First-principles data

Formula & Space group & Functional & Result \\
\hline
Cs2I3O8(IO3) & P63 & r2SCAN & average QTAIM charge of Cs 0.92 e; average QTAIM charge of I 2.67 e; average QTAIM charge of O -1.14 e \\
monoclinic C$_{2}$H$_{3}$KN$_{4}$O$_{4}$ & P2$_{1}$/c & r2SCAN+rVV10 & average QTAIM charge of K 0.89 e; average QTAIM charge of C 1.12 e; average QTAIM charge of O -0.56 e; average QTAIM charge of N -0.55 e; average QTAIM charge of H 0.44 e \\
MgFe6P4 & P-6m2 & r2SCAN & average QTAIM charge of Mg 1.67 e; average QTAIM charge of Fe 0.38 e; average QTAIM charge of P -0.99 e \\
Ga4NbO8 & C2/m & r2SCAN & average QTAIM charge of Ga 1.99 e; average QTAIM charge of Nb 2.52 e; average QTAIM charge of O -1.31 e \\
tetragonal TiNb$_{2}$Ir$_{9}$ & P4/mmm & r2SCAN & average QTAIM charge of Ti 1.65 e; average QTAIM charge of Nb 1.67 e; average QTAIM charge of Ir -0.56 e \\
DyCu3Mn4O12 & Im-3 & r2SCAN+U & average QTAIM charge of Dy 2.22 e; average QTAIM charge of Cu 1.22 e; average QTAIM charge of Mn 1.98 e; average QTAIM charge of O -1.15 e \\
Sr7Al4Ge9 & Fmm2 & r2SCAN & average QTAIM charge of Sr 1.36 e; average QTAIM charge of Al 1.25 e; average QTAIM charge of Ge -1.61 e \\
rhombohedral Bi$_{3}$Zn$_{2}$Ta$_{3}$O$_{14}$ & R-3m & r2SCAN & average QTAIM charge of Bi 2.03 e; average QTAIM charge of Zn 1.38 e; average QTAIM charge of Ta 3.05 e; average QTAIM charge of O -1.29 e \\
orthorhombic V$_{2}$RuB$_{2}$ & Cmmm & r2SCAN & average QTAIM charge of V 1.26 e; average QTAIM charge of Ru -0.74 e; average QTAIM charge of B -0.89 e \\
orthorhombic Hf$_{3}$Co$_{6}$P$_{5}$ & Pmmn & r2SCAN & average QTAIM charge of Hf 1.79 e; average QTAIM charge of Co -0.12 e; average QTAIM charge of P -0.93 e \\
monoclinic Al$_{3}$O$_{4}$F & Cc & r2SCAN & average QTAIM charge of Al 2.60 e; average QTAIM charge of O -1.71 e; average QTAIM charge of F -0.94 e \\
monoclinic CsVF$_{5}$ & C2/c & r2SCAN+U & average QTAIM charge of Cs 0.96 e; average QTAIM charge of V 2.45 e; average QTAIM charge of F -0.68 e \\